First-principles data

We ran LAK ΔSCF on r²SCAN geometries on an In atom (with a share of the trapped electrons; neighbours O at 2.06, 2.14 and 2.25 Å; nearest metal Ga at 2.68 Å; 2.27 Å from the defect) at an O vacancy (charge 0; the missing O was bonded to 1 In, 1 Ga and 2 Zn; nearest metals Ga at 1.8 Å, In at 2.3 Å, Zn at 2.5 Å, Zn at 2.5 Å and Zn at 3.2 Å) in InGaZnO4 in the amorphous state (remark: not checked against measurements; a learned potential made the glass) and found that its core-level In 3d binding-energy shift (relative to its element's mean in the defect-free film) is 0.07 eV.